CaMgP2TeSe5 (space group P1) by HSE06+D3 -> mixing enthalpy with respect to R3 CaMgP2Se6 and R3 CaMgP2Te6 6.127 meV atom⁻¹